Simulation summary

With HSE, we obtain for SrSiO3 (R-3m) an electron band mass of 0.43 m_0. Calculations on Bi3 Cl4 Sb1 Se4 (Cm) with rVV10 yield an electron band mass of 0.28 m_0. With HSEsol, we obtain for Ca2 N1 Sb1 Zn1 (P2<sub>1</sub>/m) an electron band mass of 0.61 m_0. Calculations on Cs3KH4S2Se2 (P1) with GGA-PBEsol yield an electron band mass of 0.37 m_0. With rMS-RPBEl, we obtain for Ge1 Hf1 O6 Zn2 (R3) an electron band mass of 0.31 m_0. With optB88-vdW, we obtain for Al1 Ga1 N1 Sb1 (Cc) an electron band mass of 0.08 m_0. With r²SCAN, we obtain for ordered Cs<sub>1.5</sub>Rb<sub>0.5</sub>AuP (Pm) an electron band mass of 0.42 m_0. Calculations on La1 Li1 O2 (P4/nmm) with GGA-PBEsol yield an electron band mass of 0.61 m_0. Calculations on Al1 Ga2 O6 Sc1 (R3) with GGA-PBEsol yield an electron band mass of 0.37 m_0. With r²SCAN, we obtain for CdZn3STe3 (Amm2) an electron band mass of 0.14 m_0. Calculations on Rb4K8SbAsBi2 (Imm2) with SCAN+rVV10 (remark: doubtful: the gap is so narrow that the bands may be inverted) yield an electron band mass of 0.09 m_0. Calculations on a free-standing 2D crystal of S3 Sb1 Sc1 (P2<sub>1</sub>/m) (1L nanosheet) with DFT-LDA yield an electron band mass of 0.60 m_0.